Simulation summary

bcc Mo Σ11 (113)[1-10] symmetric tilt grain boundary containing Ni, energetically preferred site, 0.99 nm² of boundary area per solute atom by r2SCAN => shortest Ni-Mo distance from the solute 2.43 Å, atoms-in-molecules (AIM) charge of the Ni solute atom -0.75 e, nickel solute atomic volume from Voronoi analysis 13.9 Å3